oxidative attack of ClO⁻ on the Ge–H bond of the germanium model cluster Ge(GeH$_3$)$_3$-H in water, 3 further explicit waters, etchant at 1 mol/L, one-step oxidation / ωB97M-V/C-PCM//B3LYP-D4 (remark: this method missed its lab check; B3LYP-D4 and ωB97M-V disagree, so the saddle may be misplaced; only the oxidant's O transfer was searched, and its Cl transfer may be much faster; ωB97M-V's barriers for Ge and SiGe are far above those from measured etch rates) / free energy of activation ΔG$_{act}$ (25 °C, max. rise from reactants or any prior minimum) 115.6 kJ/mol / log10 of the Eyring rate constant per bond (s⁻¹) at 25 °C and 1 M etchant -7.5
protolysis RuOF$_4$ + HN(CH$_3$)$_2$ → RuO(N(CH$_3$)$_2$)F$_3$ + HF (gas phase) / ωB97X-D3(BJ) / length of the reacting Ru–F bond in the first reactant 1.83 Å / Ru–F Mayer bond order in the first reactant (reacting bond) 0.83 / q(Ru) (Hirshfeld, reactant 1) 1.00 e / length of the reacting H–N bond in the second reactant 1.01 Å / MBO(H–N) for the reacting bond in the second reactant 0.98
SiHI$_2$ adsorbed on Si-terminated tetragonal MoSi$_2$(112) precovered with 4.0 PF$_3$ per nm², 1.24 nm² cell / rev-vdW-DF2 (remark: the layer rearranges into a lower form than its reference; an adsorbed state may be short-lived; the layer has a lower arrangement that the search missed; the search may have missed a lower arrangement of the layer) / q$_{Bader}$(ads) -0.18 e / ΔΦ (after minus before adsorption) 0.39 eV / highest harmonic vibrational frequency of the adsorbate 2139 cm-1
Cu2Al3 (space group P-3m1), free-standing 0.74 nm diameter [10-10] nanowire, 21 atoms per repeat, as Al13Cu8 / RPBE on rescaled r²SCAN geometries (remark: this method missed its lab check on elements' work functions; partly reconstructed from the ideal cut) / work function Φ 4.18 eV
bare GaN(10-10), O atom (bonded to C; O-C 1.17 Å; one of 3 alike) of intact adsorbed W(CO)6, coverage 1.01 per nm² / r²SCAN+rVV10 (remark: at best metastable, as a reacted form is lower) / z − z(top heavy atom of the adsorbate-free surface) 2.0 Å
4H-silicon carbide, Vac$_{Si}$–Cl$_{C}$ pair, on the hexagonal site of C and the quasi-cubic site of Si, net spin 2 μB at charge +1 and 1 μB at charge 0 / r²SCAN + one-dimensional multiphonon theory with HSE06 coupling (remark: the spin is unsure; from an extrapolated curve; other routes probably dominate; such values missed their lab check badly, and real capture can be far faster) / electron-capture cross section of the +1 charge state at room temperature, direct multiphonon process 5.3e-22 cm²
Sr/1T-SnS$_2$ monolayer with one upper-face S monovacancy (one Sr atom, no substrate) / RPBE on r²SCAN+rVV10 geometries (remark: the same calculation in r2SCAN+rVV10 missed its lab check; a lower state that displaces an atom of the sheet isn't counted) / adsorption energy at the most stable site, relative to the isolated atom (positive = bound) 3.84 eV / energy at the most stable site relative to an adatom on the pristine sheet -0.53 eV
a-HfO$_2$ (6.7 OH/nm²), band of the O-H stretch of hydrogen-bonded OH bonded to Hf (one mode per cell) at the reacting site before the step O-H* + MoO2Cl2 → O-MoO2Cl* + HCl, 1.2 nm² cell / r²SCAN+rVV10 (remark: one small patch, and a learned potential made the glass) / bond length averaged over the stretching bonds 0.970 Å / Cartesian interatomic force constant along the bond 45.8 eV/Å² / hydrogen-bonded H···O separation 2.19 Å
non-crystalline In-Zn oxide of metal composition In:Zn = 1:3, Zn atom (neighbours O at 1.96, 1.99 and 2.04 Å; H at 1.67 Å; nearest metal Zn at 2.83 Å; 1.67 Å from the defect) at an O vacancy holding two H (charge 0; as two H on metals; the missing O was bonded to 4 Zn; nearest metals Zn at 1.7 Å, Zn at 2.0 Å, Zn at 2.5 Å, Zn at 3.1 Å and Zn at 3.4 Å) / DFT (r2SCAN) (remark: such values missed their lab check; a learned potential made the glass; includes a lasting rearrangement of the glass) / ⁶⁷Zn quadrupole coupling C_Q (eQV_zz/h) -8.1 MHz / EFG asymmetry parameter η 0.62
reaction Ru(EtCp)(dmpd)* → Ru(dmpd)* + (EtCp)* on Ru(0001) precovered with 7.5 NH per nm², 1.59 nm² cell, dmpd: 2,4-dimethylpentadienyl / RPBE//rev-vdW-DF2 (remark: the layer has a lower arrangement that the search missed; DFT didn't follow the whole path) / TS energy vs. gas-phase reactant 3.19 eV
non-crystalline Ga-Zn oxide of metal composition Ga:Zn = 1:5, Zn atom (bonded to 4 O; 3.43 Å from the defect) at an O vacancy holding one H (charge +1; as H on metal; the missing O was bonded to 4 Zn; nearest metals Zn at 1.8 Å, Zn at 1.9 Å, Zn at 2.6 Å, Zn at 2.7 Å and Zn at 3.1 Å) / DFT (r2SCAN) (remark: such values missed their lab check; a learned potential made the glass) / ⁶⁷Zn quadrupole coupling C_Q (eQV_zz/h) -12.7 MHz / EFG asymmetry parameter η 0.88
reaction Ti(N(CH3)2)2Cl2* → Ti(CH3NCH2)(N(CH3)2)Cl2* + H* on Si-terminated C54-TiSi2(111) precovered with 8.8 Si per nm², 1.36 nm² cell / rev-vdW-DF2 / C–H distance in the transition state, breaking bond 1.65 Å / magnitude of the imaginary vibrational wavenumber at the saddle point, slab kept rigid 488 cm-1 / net adsorbate charge at the transition state from Bader analysis -0.17 e / ZPE correction to the forward barrier -0.19 eV
reactant-complex minimum on the gas-phase potential energy surface for the protolysis MoI$_4$ + CH$_3$CH(CH$_3$)OH → Mo(CH$_3$CH(CH$_3$)O)I3 + HI, triplet / ωB97M-V//ωB97X-D3(BJ) (remark: not checked against measurements) / relative enthalpy ΔH at 298 K (isolated reactants taken as zero) -71.3 kJ/mol
Al diffusion in bulk Rh / RPBE (remark: the same calculation in r2SCAN missed its lab check) / sum of migration energy and any defect formation energy 3.21 eV
copper dialuminide (space group I4/mcm, no. 140), interstitial O paired with Mn substituting for Cu, θ phase structure, 96-site supercell, 5.69 Å apart, sharing no host neighbours, O beside 4 Al / DFT (r2SCAN) (remark: not checked against measurements; the functionals find different magnetic states) / binding energy (positive for attraction) -0.022 eV
wurtzite aluminum nitride, Ir$_{Al}$, net spin 2 μB at charge 0 and 3 μB at charge -1 / hybrid DFT (HSE06) (remark: such barriers missed their lab check, and real ones can be far lower) / classical barrier for electron capture at charge state 0 (configuration-coordinate diagram) 0.47 eV / E$_b$ (Marcus), electron capture, q = 0 0.52 eV / Marcus barrier height for hole trapping at the defect with charge -1 1.25 eV
CdF2(111), reaction Cd* + F* + SiH4(g) → CdH* + SiH3F(g) at a top Cd atom (originally bonded to 7 F), 1.50 nm² cell / ωB97M-V//r²SCAN+rVV10 (remark: not checked against measurements; a state may be metastable) / reaction energy of ligand uptake 0.34 eV
Cu(CH3) adsorbed on Al/Cu-terminated η2-CuAl(001) (axes b < c < a) / rev-vdW-DF2 (remark: this method missed its lab check) / ΔE$_f$ (vs. Cu(s), CH$_4$(g), H$_2$(g)) 0.46 eV
Ti transport along the Σ9 (221) symmetric [1-10]-tilt grain boundary in face-centered cubic Al / DFT (PBEsol) (remark: the same calculation in r2SCAN missed its lab check) / total activation energy for diffusion along [1-10] 1.24 eV / total activation energy for diffusion along [11-4] 1.47 eV / activation energy difference relative to bulk diffusion, along the easiest direction -1.02 eV / activation enthalpy of s·δ·D$_{gb}$ relative to volume diffusion, lowest-energy direction -0.93 eV
hydroxylated β-Ga2O3(010), with 5.8 terminal OH and 5.8 bridging OH per nm², etch step *Ga + *OH + HI(g) → *Ga-I + H2O(g) (HI turning OH into H2O), 1.37 nm² cell / RPBE//r²SCAN+rVV10 (remark: not checked against measurements) / energy of adsorption before reaction (negative = favourable) 0.13 eV / reaction energy ΔE$_r$ (free reactants → free products) 0.07 eV / rxn energy (sep. reactants → sep. products, best site found) -0.56 eV / E(adsorbed products) − E(separated reactants) -0.50 eV
hydroxylated Al$_2$O$_3$(0001) of the α phase, with 15.3 bridging OH groups per nm², reaction O-H* + Ti(OEt)4 → O-Ti(OEt)3* + EtOH (first ligand exchange), 1.37 nm² cell / r²SCAN+rVV10 (remark: charges from the smooth valence density) / Bader charge on the reacting Ti atom in the transition state 2.27 e
cubic Sc2O3 (space group Ia-3), Ru on Sc's site, on the 8a site with 6 O neighbours at a mean 2.12 Å / DD-RSH-CAM (remark: less sure for a partly filled d or f shell; a charge may not be stable; the host's gap may be too wide) / transition level ε(1-/2-) measured from the VBM 6.55 eV / transition level ε(1-/2-) measured down from the CBM 0.73 eV / transition level ε(2-/3-) measured from the VBM 6.60 eV / transition level ε(2-/3-) measured down from the CBM 0.68 eV / transition level ε(3-/4-) measured from the VBM 6.74 eV / transition level ε(3-/4-) measured down from the CBM 0.54 eV
fluorinated rutile GeO2(110), with 5.6 terminal F and 5.6 bridging F per nm², recoil ejection of Ge from the surface, kick along the outward normal to the Ge atom, which has 4 Ge-O and 2 Ge-F bonds to the surface and lies 1.96 Å below the highest atom, 1.07 nm² cell at 0 K, one trajectory after a recoil of 17.16 eV / r²SCAN molecular dynamics / potential energy gained by the system at time 8.17 fs 2.88 eV / potential energy gained by the system at time 18.05 fs 4.85 eV / potential energy gained by the system at time 30.18 fs 7.12 eV / potential energy gained by the system at time 42.24 fs 9.74 eV / potential energy gained by the system at time 58.76 fs 11.85 eV / potential energy gained by the system at time 76.75 fs 11.86 eV
rutile cell of 12 TiO$_2$ formula units in which 4 Mg and 8 Sb occupy Ti sites, lowest arrangement found, stress-free, space group P42/mnm / DD-PBE0 on r²SCAN+rVV10 geometries (remark: not checked against measurements) / calculated band-gap energy 3.9 eV
wet-etch step in which HF$_2$⁻, with NH$_4$⁺ present, breaks the Si-Si bond of Si(OH)$_2$-Si on an edge of a ten-atom silicon cluster terminated by H (cluster model of the (100) Si face), in aqueous solution, 3 further explicit waters, etchant at 1 mol/L, its parts already together, associative path / B3LYP-D4/C-PCM (remark: this method missed its lab check) / Gibbs free energy rise ΔG (25 °C, between the two barrier-defining points of ωB97M-V) 60.7 kJ/mol
O vacancy near the interface of orthorhombic Hf$_{0.5}$Zr$_{0.5}$O$_2$(100) on amorphous SiO$_2$, 0.6 Å into the amorphous SiO2 from interface 1, total charge +2, reaction: H in the O vacancy + H on a nearby anion → the vacancy + H2 / r²SCAN + harmonic transition-state theory (remark: one path at one site in one model; more than one step, with one saddle converged; only H's modes are counted, with one too many at the saddle; no tunnelling; not checked against measurements) / deuterium kinetic isotope effect (k$_H$/k$_D$) on the forward rate constant at 125 °C 2.4 / deuterium kinetic isotope effect (k$_H$/k$_D$) on the forward rate constant at 400 °C 1.4
h-boron nitride (space group P6$_3$/mmc, no. 194), Vac$_{N}$–C$_{B}$ pair, at the measured lattice, charge 0, atom: C with 2 N at 1.38 Å, part of the defect / DFT (r2SCAN) (remark: the vacancy's electrons may be shared out unevenly) / C Bader charge q (ground state) 0.89 e
Al$_2$SiO$_5$/GaN(0001) stack, Ga dangling bond (backed by three N) with Si in place of the Ga (charge 0; 0.7 Å into the GaN from the interface at the Ga face (0001) of GaN; nearest its centre are Si at 0.0 Å, N at 1.9 Å and N at 1.9 Å) in a stack / PBEsol on HSE06 geometries (remark: atoms' shifts narrowly missed their lab check; one small model of the interface) / defect-induced ΔE$_B$(Ga 2p) (initial state, one atom 3.3 Å from the defect center, lower of 2 distinct values there) 0.00 eV / defect-induced initial-state Ga 2p binding-energy shift averaged over 3 atoms 3.3 Å from the defect center (higher-valued of 2 site types at that distance) 0.11 eV / defect-induced initial-state N 1s CLS of a single atom at 3.4 Å from the centre of the defect -0.06 eV / defect-induced initial-state O 1s CLS of a single atom at 3.6 Å from the centre of the defect 0.02 eV / defect-induced initial-state O 1s CLS of a single atom at 3.7 Å from the centre of the defect 0.00 eV
MgZnO$_2$ (Pmc21) with 6.25% of the Mg sites occupied by Ce (1.3×10²¹ cm⁻³), ordered alloy, periodic array of neutral dopants, at the undoped r2SCAN lattice, no spin-orbit coupling / HSE06 on r²SCAN geometries (remark: not checked against measurements) / calculated band gap E$_g$ of the undoped host 3.844 eV
low-density non-crystalline InGaZnO$_4$ (mass density 5.53 g/cm³), O atom (neighbours Zn at 1.94 Å (which has 4 O), Zn at 1.97 Å (2 O), Ga at 1.97 Å (4 O), In at 2.15 Å (5 O); 3.28 Å from the defect) at an O vacancy holding one H (charge 0; as H on metal; the missing O was bonded to 1 In and 2 Zn; nearest metals Zn at 1.5 Å, Zn at 2.2 Å, In at 2.3 Å, Ga at 3.0 Å and Zn at 3.4 Å) / DFT (r2SCAN) (remark: a learned potential made the glass; it may ionize in a larger cell; this form is never the stable one in HSE06) / s-orbital spin population in the atom's PAW sphere 0.004 electrons / l = 1 projected spin population in the atom's PAW augmentation sphere 0.033 electrons
Zn$_2$SnO$_4$ (P$_{4122}$) with substitutional Hf_Zn on 3.12% of Zn sites, 7.7×10²⁰ /cm³, periodic array of neutral dopants, site beside 6 O, at the undoped r2SCAN lattice, no spin-orbit coupling / DFT (r2SCAN) (remark: the same calculation in HSE06 missed its lab check) / m$_{opt}$,∥c (undoped host, RBA, matched electron concentration) 0.465 m0 / m$_{opt}$,⊥c (undoped host, RBA, matched electron concentration) 0.474 m0
the reactant complex of the gas-phase protolysis Rh(EtCp)(cod) + HCOOH → Rh(HCOO)(cod) + EtCpH, singlet; EtCpH: 1-ethylcyclopentadiene, cod: 1,5-cyclooctadiene / r²SCAN-D4//ωB97X-D3(BJ) (remark: not checked against measurements) / relative enthalpy ΔH at 298 K (isolated reactants taken as zero) -34.9 kJ/mol